Simulation summary

## α-cristobalite SiO2(101) with 4.9 NH2 per nm², band of the rock of NH2 bonded to Si (mixed with the motion of the slab's own bonds; 7 modes per cell) at the reacting site before the step N-H* + HfCl4 → N-HfCl3* + HCl, 1.6 nm² cell
r2SCAN+rVV10 results
remark: such values missed their lab check in r2SCAN+rVV10; one of several forms of this termination
harmonic wave number of the lowest-energy mode in the band: 913 cm^-1
highest harmonic frequency in the band: 923 cm^-1